Be4Si3CN8 [C2], -2.4% uniaxial strain along [001]
functional: HSE06
calculated smallest direct gap: 4.959 eV

orthorhombic Fe3 Mn4 Ni1 [Fmm2, #42]
functional: PBEsol
calculated band gap: 0.00 eV

tetragonal Li4 S1 Se1 [P4/mmm, #123]
functional: MS2
volume: 16.4 Å³/atom

monoclinic As1 Cu3 S2 Se2 [C2, #5]
functional: MS1
volume: 19.8 Å³/atom

tetragonal Al2 Co1 [P4/mmm, #123]
functional: WC
density of states within about 0.4 eV of the Fermi level: 0.443 states/eV per atom

trigonal Al1 As1 In1 P1 [P3m1, #156], [11̄00] axis strained uniaxially by -1.5%
functional: PBEsol
volume: 23.9 Å³/atom

tetragonal Ca1 H1 Mg1 Sb1 [P4/nmm, #129]
functional: TPSSh
calculated band gap: 0.77 eV

rhombohedral Se1 Zn1 [R3m, #160]
functional: PBEsol
remark: doubtful
static dielectric constant: 10.1
experimental value: Se1 Zn1 (F-43m): static permittivity 9.1 (clamped)